DFT results

| formula | space group | case | theory | remark | γ_surf [J/m2] | measured |
|---|---|---|---|---|---|---|
| ordered NiGe0.5Si0.5(010) surface | P21/m | 3.4 Å film | PET-OMat-S (machine-learned potential) | - | 1.29 | - |
| keatite (SiO2) | - | (001)-oriented surface, 9.1 Å film | DFT-PBEsol | - | 2.05 | SiO2 (amorphous): mean surface energy 0.27 J/m² (surface enthalpy) |
| NaLaO2(11-20) surface | R-3m | 5.4 Å film | DFT (LDA) | - | 1.35 | - |
| Pt2AuAg(010) surface | C2/m | 7.0 Å film | PET-OMAD-S (machine-learned potential) | - | 1.72 | - |
| ZrTi2C(11-20) surface | P63/mmc | 4.5 Å film | PET-OMAD-S (machine-learned potential) | - | 2.32 | - |
| CdBiS2Br(100) surface | C2/m | 13.2 Å film | DFT (LDA) | doubtful: it includes the strain energy of another functional's geometry | 0.49 | - |
| pseudobrookite MgTi2O5(001) surface | - | 15.0 Å film | DFT-PBE | doubtful: it includes the strain energy of another functional's geometry | 1.07 | - |
| ZnGeN2(11-20) surface | R3m | 6.4 Å film | DFT-PBEsol | - | 1.30 | - |
| La2OS2 | Pnma | (010) surface, 4.1 Å film | PET-MAD-S 1.6 (machine-learned potential) | - | 0.64 | - |
| Ca3BN3 | P4/mmm | (110) surface, 5.1 Å film | SevenNet-l3i5 (machine-learned potential) | - | 0.53 | - |
| vacancy-ordered double perovskite Rb2TeCl6(111) surface | - | 12.2 Å film | SevenNet-l3i5 (machine-learned potential) | - | 0.03 | - |
| ordered Ge0.5Si0.5O2(001) surface | P21 | 21.1 Å film | DFT-PBEsol | - | 1.57 | - |
| ordered Sn0.5Si0.5O2(100) surface | C2 | 9.9 Å film | PBE+D3 | doubtful: it includes the strain energy of another functional's geometry | 1.35 | - |
| ordered In0.25Ga0.25Al0.5Sb(11-20) surface | R3m | 8.8 Å film | DFT-PBE | doubtful: it includes the strain energy of another functional's geometry | 0.43 | - |
| L12 Cu3Pt(111) surface | - | 8.6 Å film | PW91 | doubtful: it includes the strain energy of another functional's geometry | 1.39 | - |
| Ni2AuAg(010) surface | C2/m | 8.3 Å film | DFT-r2SCAN | doubtful: it includes the strain energy of another functional's geometry | 1.29 | - |
| SnGe2SeTe2 | P3m1 | (010) surface, 8.5 Å film | PET-MAD-S 1.6 (machine-learned potential) | - | 0.29 | - |
| Co2Al3 | C2/m | (100) surface, 7.4 Å film | PET-OMat-S (machine-learned potential) | doubtful: the cells may differ in a second way, such as a distortion that only some of them made, so their differences needn't come from the stated change | 0.93 | - |
| monoclinic Li2ZrO3(010) surface | C2/c | 13.6 Å film | DFT-r2SCAN | doubtful: it includes the strain energy of another functional's geometry | 2.57 | - |
| ordered MgCl1.5Br0.5(11-20) surface | P-6m2 | 6.5 Å film | DFT (LDA) | doubtful: it includes the strain energy of another functional's geometry | 0.22 | - |
| AgCuS(010) surface | Cmcm | 13.4 Å film | DFT-PBEsol | - | 0.42 | - |
| alpha-MgH2 | P42/mnm | (100) surface, 20.1 Å film | SevenNet-l3i5 (machine-learned potential) | - | 0.51 | - |
| TiVCN(110) surface | P4/mmm | 10.4 Å film | PET-MAD-S 1.6 (machine-learned potential) | - | 1.36 | - |
| ZrTaCN(11-20) surface | R3m | 9.6 Å film | DFT-PBEsol | doubtful: it includes the strain energy of another functional's geometry | 3.00 | - |
| ordered Li2Ge0.5Si0.5S3(010) surface | Cm | 11.8 Å film | DFT-PBE | - | 0.22 | - |
| ZrAlN2(10-10) surface | P-3m1 | 7.8 Å film | BLYP | doubtful: it includes the strain energy of another functional's geometry | 1.39 | - |
| alpha-ZrSi | Pnma | (001) surface, 10.6 Å film | WC | doubtful: it includes the strain energy of another functional's geometry | 2.51 | - |
| Hf4Al2CN(11-20) surface | P-3m1 | 6.4 Å film | DFT-PBEsol | - | 2.32 | - |
| NbMoPd2Si2(100) surface | Pmn21 | 7.4 Å film | DFT-PBE | - | 2.13 | - |
| NaCl-type KI(001) surface | - | 7.0 Å film | DFT-PBE | - | 0.08 | surface energy 0.139 J/m² ((001) face, extrapolated to 0 K, cleavage or contact angle) |
| beta-AlGaO3(100) surface | C2/m | 5.9 Å film | DFT-PBEsol | doubtful: it includes the strain energy of another functional's geometry | 0.75 | - |
| B6N3As2P | P31m | (10-10) surface, 4.5 Å film | DFT-PBE | - | -0.23 | - |